According to DFT-PBEsol, cubic ZrPtGe (F4̄3m) has a static dielectric constant of 20.8.
At the DFT-PBEsol level, rhombohedral GaBP₂ (R3m) (remark: doubtful) shows a static dielectric constant of 11.6.
According to DFT-PBEsol, tetragonal MgCdTe₂ (P4̄m2) has a static dielectric constant of 9.5.
At the DFT-PBEsol level, trigonal ScInAlN₃ (P3m1) shows a static dielectric constant of 33.5.
At the DFT-PBEsol level, cubic CdS (F4̄3m) (+3% biaxial strain in the (001) plane) (remark: doubtful) shows a static dielectric constant of 10.2. In experiments on unstrained CdS (hexagonal, P63mc), the static permittivity is 8.9 (single crystal).
According to DFT-PBEsol, Cu3AlIn2O6 (C2/m) (remark: doubtful) has a static dielectric constant of 9.1.
According to DFT-PBEsol, tetragonal InBN₂ (P4̄m2) (remark: doubtful) has a static dielectric constant of 18.2.
At the DFT-PBEsol level, tetragonal CdPbSe₂ (P4̄m2) (remark: doubtful) shows a static dielectric constant of 12.6.
According to DFT-PBEsol, trigonal GaB₂N₂P (P3m1) (remark: doubtful) has a static dielectric constant of 12.0.
At the DFT-PBEsol level, Ba3SrCl8 (Pm-3m) shows a static dielectric constant of 7.8.
According to DFT-PBEsol, ScInN2 (P3m1) has a static dielectric constant of 13.0.
At the PBE+D3 level, rock-salt BaS (Fm3̄m) shows a static dielectric constant of 14.7. When it is measured, the static permittivity is 11.3.
According to DFT-PBEsol, cubic Ca₃PbSe₄ (Pm3̄m) (remark: doubtful) has a static dielectric constant of 23.1.
According to DFT-PBEsol, CaMg2As2 (P-3m1) (at 2 GPa) has a static dielectric constant of 14.9.
According to DFT-PBEsol, tetragonal ScAl₂N₃ (I4̄m2) has a static dielectric constant of 10.4.
According to DFT-PBEsol, rhombohedral CaGeN₂ (R3̄m) has a static dielectric constant of 9.7.